First-principles data

We ran HSE06 on an iridium-on-hafnium substitution in monoclinic hafnium oxide (charge 0, spin 1/2, about C1 symmetry, nucleus: O with 1 Ir at 2.13 Å and 3 Hf at 2.17 to 2.32 Å, 2.13 Å from the atom with the most spin) and found that its p-orbital spin population in the atom's PAW sphere is 0.009 electrons.
We ran HSE06 on a pair made of a chlorine-on-oxygen substitution and a gallium-on-aluminum substitution in corundum (alumina) (charge +2, spin 1/2, about C1 symmetry, nucleus: O with 3 Al at 1.86 to 2.01 Å, with the most spin) and found that its p-orbital spin population in the atom's PAW sphere is 0.507 electrons.